(2×1)-reconstructed Si(100) surface with each dimer atom capped by a single H, band of the Si-H stretch of SiH bonded to three Si (2 modes per cell) at the reacting site before the step Si-H* + HfCp(NMe2)3 → Si-Hf(C5H5)(NMe2)2* + HNMe2, 1.2 nm² supercell / r2SCAN+rVV10 (remark: not checked against measurements; this method's intensities are noisy on Si and Ge, and weak ones by twofold or more) / IR intensity per cell with the field normal to the surface: 34 km/mol